r2SCAN+rVV10 predicts that the reaction Y-O + NH3 → Y-NH2 + H-O of one molecule with one Y-O bond in Y₂Si₂O₇ with an amorphous structure (at one 2.39 Å bond picked for a low transition state, with the attacked Y bonded to 8 O, and the leaving O to 1 Si and 2 Y at angles of 92° and 112° to the bond, before the molecule comes) (remark: a learned potential made the glass) has a Bader charge of the attacked Y of 2.27 e and a Bader charge of the leaving O of -1.57 e.